DFT results

Formula  Space group  Functional  Unscreened intraband plasma energy [eV]  Minimum unscreened ħω_p over polarizations [eV]  Lowest-energy plasmon [eV]  Percentage of solar radiation absorbed by an opaque slab [%]  Daylight transmittance of a 10 nm film [%]  Spectral width of the indefinite-permittivity range [eV]
Zr3PdPt2Zn2In  Amm2  r²SCAN  3.44  2.03  13.50  44  19  0.00